First-principles data

We ran TASK on AlSi₂NbO₈ [I4̄m2] and found that its me* is 1.87 m0.
When ScInN₂ [P3m1] (pressurized to 5 GPa) is calculated with TASK, the me* is 0.24 m0.
When GeSb₂S₄ [R3m] (ε_[0001] = +1%, uniaxial) is calculated with LAK, the me* is 0.28 m0.
We ran PBE on SnSi₆C₇ [R3m] (biaxially strained by +2% in the (112̄0) plane, cell otherwise fixed) and found that its me* is 0.43 m0.
When CaNb2O6 [P42/mnm] (-3.6% biaxial strain in the (001) plane, other dimensions held) is calculated with PW91, the me* is 1.16 m0.
When Hg₁₁Ga₄P₄Cl₁₆ [C2/m] (ε_[001] = +2%, uniaxial) is calculated with LDA, the me* is 0.45 m0.
When Na₂BiSbO₆ [R3] (under biaxial strain of +0.5% in the (0001) plane) is calculated with PBE, the me* is 0.42 m0.
We ran PBEsol on Ge₅SiN₈ [R3̄m] and found that its me* is 0.40 m0.
When CuMnO₂ [P1̄] is calculated with PBE, the me* is 0.92 m0.
When InAlSb₂ [P4̄m2] (under biaxial strain of +1% in the (110) plane) is calculated with revPBE, the me* is 0.04 m0.
When LuAgSe₂ [P2₁2₁2₁] is calculated with mBJ, the me* is 0.66 m0.
We ran PBE on ilmenite-type MgSnO3 [R-3] and found that its me* is 0.28 m0.
When RuO₄ [C2/c] (under biaxial strain of -1.5% in the (100) plane) is calculated with r2SCAN, the me* is 2.31 m0.
We ran PBEsol on ScB₂AlN₄ [P4̄2m] and found that its me* is 0.54 m0.
When Mg₂CdHg₂Te₅ [I4̄m2] (under biaxial strain of +3% in the (110) plane) is calculated with PBE, the me* is 0.06 m0.
We ran r2SCAN+rVV10 on Pb₂ZnF₆ [I4/mmm] and found that its me* is 0.78 m0.
When ZrCl4 [P2/c] is calculated with GLLB-SC (remark: doubtful), the me* is 2.96 m0.
When rocksalt MgS (biaxially strained by +2% in the (001) plane, cell otherwise fixed) is calculated with PBE, the me* is 0.34 m0.
We ran LDA on Zn6S3SeTe2 [P3m1] (remark: doubtful: the gap is so narrow that the bands may be inverted) and found that its me* is 0.10 m0.
When SrC2N2S2 [C2/c] is calculated with PBEsol (remark: doubtful), the me* is 1.58 m0.
We ran LDA (VWN) on CuBiBr2I2 [P2/m] (at 6 GPa) and found that its me* is 0.33 m0.
When W3MoSe8 [Imm2] (-1% biaxial strain in the (001) plane) is calculated with r2SCAN+rVV10 (remark: doubtful), the me* is 0.46 m0.
We ran mBJ on ScCu₂GaO₄ [P3̄m1] and found that its me* is 0.58 m0.
We ran LAK on Pb₃ZrHf₂O₉ [Cmmm] (remark: doubtful) and found that its me* is 0.31 m0.